Computed values

germanium (Ge), Ag_Ge defect, at the measured lattice, charge +1, atom: Ge with 1 Ag at 2.43 Å and 3 Ge at 2.44 Å, 2.4 Å from the defect; HSE06 ΔSCF on r2SCAN geometries (remark: such values missed their lab check; the ground state's spin is unsure; one k-point can split like atoms by about 0.3 eV; less sure, as charge may have moved towards the hole); ΔBE(Ge 2p) vs. defect-free bulk: -0.61 eV